Simulation summary

crystal, space group, system, method, remark, result
Ir single atom on suspended monolayer h-BN with a single V_N defect, -, -, r²SCAN+rVV10, this method missed its lab check, "adsorption energy at the most stable site, relative to the isolated atom (positive = bound) 8.84 eV; energy at the penetration transition state, referenced to the free atom -4.71 eV; formation energy at the most stable site, referenced to bulk Ir -1.25 eV; energy relative to bulk Ir at the transition state for passing through 2.87 eV; ΔE at the most stable site, relative to an adatom on the defect-free sheet -7.77 eV; energy difference between the penetration transition state and an adatom on the pristine sheet, positive if the transition state is higher -3.65 eV"
one Pt atom on free-standing pristine monolayer 1H-MoS2, -, -, rev-vdW-DF2 on r²SCAN+rVV10 geometries, the same calculation in r2SCAN+rVV10 missed its lab check, "adsorption energy at the most stable site, relative to the isolated atom (positive = bound) 3.08 eV; energy at the penetration transition state, referenced to the free atom 1.60 eV"
"one In atom on free-standing monolayer 1H-MoTe2 with two Te vacancies, one in each face and as close as they can be", -, -, RPBE on r²SCAN+rVV10 geometries, the same calculation in r2SCAN+rVV10 missed its lab check, "adsorption energy at the most stable site, relative to the isolated atom (positive = bound) 1.23 eV; ΔE at the most stable site, relative to an adatom on the defect-free sheet -0.63 eV"
"single Sn atom on Se-deficient freestanding monolayer 1T-HfSe2, one Se atom removed from the top surface", -, -, r²SCAN+rVV10, this method missed its lab check, "adsorption energy at the most stable site, relative to the isolated atom (positive = bound) 2.94 eV; energy at the penetration transition state, referenced to the free atom 0.30 eV; formation energy at the most stable site, referenced to bulk Sn 0.45 eV; energy relative to bulk Sn at the transition state for passing through 3.69 eV; ΔE at the most stable site, relative to an adatom on the defect-free sheet -1.01 eV; energy difference between the penetration transition state and an adatom on the pristine sheet, positive if the transition state is higher 2.24 eV"
Mo adatom on free-standing O-doped 1H-WS2 monolayer (one upper-face S replaced by O), -, -, rev-vdW-DF2 on r²SCAN+rVV10 geometries, the same calculation in r2SCAN+rVV10 missed its lab check; a lower state that displaces an atom of the sheet isn't counted, "adsorption energy at the most stable site, relative to the isolated atom (positive = bound) 2.41 eV; ΔE at the most stable site, relative to an adatom on the defect-free sheet -1.44 eV"
copper dialuminide (CuAl2), I4/mcm, "pair of nitrogen and oxygen interstitials, theta phase, 96-site supercell, separated by 2.65 Å with 2 neighboring host atoms in common, N and O adjacent to 4 and 4 Al respectively", r2SCAN, not checked against measurements, binding energy (positive for attraction) 0.150 eV
copper (Cu), Fm-3m, "Al_Cu–F_Cu defect pair, separated by 4.35 Å in a supercell with 108 lattice sites, nominal site-to-site distance 4.37 Å, 1 host atom adjacent to both", r2SCAN, this method missed its lab check on indium's pairs in Cu and Ag, binding energy (positive for attraction) -0.001 eV
one Co atom on a substrate-free GaS single layer with an isolated S vacancy in the uppermost S plane, -, -, RPBE on r²SCAN+rVV10 geometries, the same calculation in r2SCAN+rVV10 missed its lab check, "adsorption energy at the most stable site, relative to the isolated atom (positive = bound) 4.30 eV; energy at the penetration transition state, referenced to the free atom -1.30 eV; ΔE at the most stable site, relative to an adatom on the defect-free sheet -2.76 eV; energy difference between the penetration transition state and an adatom on the pristine sheet, positive if the transition state is higher 0.24 eV"